DFT results

With r²SCAN, we obtain for NbRu5CoAl5 (I-4m2) a bulk modulus K of 222 GPa.